Computed values

Mo2ReB2 (P4/mbm) | r2SCAN | crystallographic density D_x: 11.87 g cm⁻³ | cohesive energy (E_coh): 6.59 eV per atom | density of states at the Fermi level: 0.571 per eV per atom
cotunnite-type PbBr2 (Pnma) | rev-vdW-DF2 | magnetic moment per atom: 0.00 Bohr magnetons per atom
SrSbBr2F5 (P-1) | r2SCAN+rVV10 with independent particles and HSE06's gap, at long wavelengths | static birefringence Δn (IPA): 0.617 | independent-particle refractive index in the long-wavelength limit: 1.94
NH4GaF4 (I4/mcm) | HSE06 with spin-orbit coupling | ΔE_valley (VBM, HSE06): 0.000 meV
SrAl2Te4 (I422), carriers: electrons | a calculation of masses (PBEsol's bands fitted to HSE06's, without spin-orbit coupling) | minimum same-k energy spacing from the lowest conduction band to the next near the conduction band minimum in HSE06: 1.47 eV
Cs4GeI3Br3 (R3c) | r2SCAN+rVV10 | magnetic moment per atom: 0.00 Bohr magnetons per atom
Cs3Ta3O6(BO3)2 (P31m) | r2SCAN, of the electrons alone, at long wavelengths | refractive index: 2.026 | Δn: 0.026
LiSCN (C2/m) | r2SCAN+rVV10 | lowest optic-mode frequency ω_opt,min: 76 cm-1 | highest phonon frequency at Γ with the non-analytical term correction: 2155 cm-1 | summed width of the hyperbolic frequency windows: 327 cm-1 | lowest polar phonon frequency: 117 cm-1
chalcopyrite CuBSe2 (I-42d) | HSE06 | heat of formation: -0.24 eV per atom
Na20Sr6P3 (P-3), wavelength: 633, thickness: 10 | PBEsol | minimum ħω_p over polarizations: 1.10 eV | ω_p,mid/ω_p,max (principal values): 1 | reflectance at 633 nm: 69 % | plasmonic FOM (−Re ε/Im ε) at 633 nm: 2.13 | lightness index L*: 80 | redness (a*): 5
CaCuF4 (I4/mcm) | HSE06 | calculated minimum direct band gap: 5.69 eV
K2Na2CdP2 (R-3m) | r2SCAN+rVV10 | magnetic moment per atom: 0.00 Bohr magnetons per atom
Zr5Sn3Si (P6_3/mcm) | a learned potential, quasi-harmonic to first order, on a structure that the potential relaxed and DFT didn't | α_c (300 K, MLIP): 10.2 ×10⁻⁶ K⁻¹
Cs2Pd3S4 (Fmmm) | HSE06 | calculated band-gap energy: 2.35 eV
CaBO2(OH) (P21) | r2SCAN | high-frequency dielectric constant: 2.65 | frequency of the lowest Γ-point optical mode: 101 cm-1 | highest phonon frequency at Γ with the non-analytical term correction: 3590 cm-1 | average polar-mode frequency ⟨ω⟩: 227 cm-1
ZnCN2 (I-4m2) | r2SCAN, of the electrons alone, at long wavelengths | refractive index: 1.865 | Δn: 0.605
Pt3V2Se8 (Pbam) | r2SCAN | atomic volume: 22.0 Å^3/atom
BaSi6 (Cmcm) | r2SCAN+rVV10 | magnetic moment per atom: 0.00 Bohr magnetons per atom
PbCuAsO4 (P-1) | r2SCAN | atomic volume: 15.3 Å^3/atom
LaRuPO (P4/nmm) | PBEsol, fully quasi-harmonic | mean linear thermal expansion coefficient at 300 K (full QHA, PBEsol): 7.3 ×10⁻⁶ K⁻¹
NaCoZnH6 (P3m1) | r2SCAN | bulk modulus: 24 GPa
CsNb2Te4 (Pmm2) | vdW-DF3-opt2 | magnetic moment per atom: 0.00 Bohr magnetons per atom
NaHgBS3 (P-6c2) | r2SCAN+rVV10 (remark: without LO-TO splitting) | highest phonon wavenumber at q = 0 (without LO–TO splitting): 846 cm-1
SnS2 (R-3m), temperature: 600, doping: 20 | a relaxation time of 10 fs in r2SCAN with spin-orbit coupling | maximum n-type power factor at 600 K (τ = 10 fs): 25.6 μW/(cm K²) | (S²σ)_max for hole doping (CRTA, τ = 10 fs, T = 600 K): 109.1 μW/(cm K²)